{"compound": "amorphous SiO2 bearing 4.1 Si-CH3 per nm², with adsorbed HfF4", "system": "intact molecule, surface coverage 0.69 nm^-2", "method": "HSE06-D3//r2SCAN+rVV10", "remark": "not checked against measurements; one small patch, and a learned potential made the glass", "binding energy to the surface (negative if bound) [eV]": -0.93}